First-principles data

When a W atom (in F4W; bonded to 4 F, and to 2 O of the surface) of the adsorbed product of the step WF5* → WF4* + F* (earlier: WF6 dissociates at its bond to F) on bare monoclinic-phase ZrO2 (-111) substrate (0.75 nm⁻² coverage) is calculated with PBEsol ΔSCF on r²SCAN+rVV10 geometries (remark: not checked against measurements; the product may have lower forms; less sure, as electrons probably drifted into a level that the hole pulls down; less sure for a transition metal in a compound), the core-level W 4f7/2 binding-energy shift (relative to W bonded to 6 F in gaseous WF6) is -4.12 eV. We ran HSE06 at r²SCAN's lattice on a magnesium–nitrogen defect pair (Mg_In–N_O) in bixbyite diindium trioxide in Ia-3 (charge +2, C1 symmetry, local vibrational mode: the highest of 2, mainly a stretch of O-N) (remark: its lab check passed, but had no case like this) and found that its harmonic wavenumber is 1515 cm-1. When H at an interstitial site in amorphous In-Ga-Mg oxide (In:Ga:Mg = 1:1:1 at. ratio) (sample #6 (154 atoms), Fermi level at the CBM, relative to ½H2) is calculated with HSE06 (relaxed in HSE06) (remark: a learned potential made the glass; not checked against measurements; includes a lasting rearrangement of the glass), the formation energy at the most stable site (charge -1, as a hydroxyl beside two trapped electrons) is -0.81 eV. When an excess V atom in non-crystalline Si3N4 (ground-state site in each structural model, averaged over models) is calculated with r²SCAN+rVV10 on r²SCAN geometries (remark: not checked against measurements; a learned potential made the glass; the guest binds to a flaw of the glass in some cells), the transition level above valence band (+3/+2) is 0.46 eV and the transition level above valence band (+2/0) is 1.46 eV. We ran PBE0-D3(BJ)//ωB97X-D3(BJ) on ScCl2(NiPr2) → ScCl(NiPr2) + Cl (gas phase) (remark: not checked against measurements) and found that its bond dissociation energy at 0 K is 5.32 eV. When a scandium–silicon defect pair (Sc_Hf–Si_Hf) in ordered Hf0.5Zr0.5O2 in Pc (polar orthorhombic phase, Hf and Zr in alternate (001) planes, charge 0, spin 1/2, about C1 symmetry, nucleus: Hf with 7 O at 2.10 to 2.23 Å, 3.63 Å from the atom with the most spin) is calculated with r²SCAN on HSE06 geometries (remark: a lower, rearranged state exists), the net spin on the atom (in its Voronoi cell) is -0.001 electrons. When interstitial diffusion of C along the (131) twin boundary of the C54 phase of TiSi2 (conventional cell with a the shortest and c the longest edge) is calculated with RPBE (remark: not checked against measurements), the segregation energy from the same defect in bulk TiSi2 (negative if bound) is -1.26 eV. When a pair of substitutional Al and Ti atoms on the Ru sublattice of Ru (elemental ruthenium) in P6_3/mmc (96-atom host supercell) is calculated with r2SCAN (remark: this method missed its lab check on indium's pairs in Cu and Ag), the binding energy (of the most stable configuration found, positive if they attract) is 0.043 eV.